First-principles data

VW7 (P4/mmm) by LDA => electronic DOS in a window of about ±0.2 eV centered on the Fermi energy 0.397 states/eV per atom
InGa4AlN6 (P3m1) by PET-OMAD-S (machine-learned potential) => cell volume per atom 11.9 Å³ per atom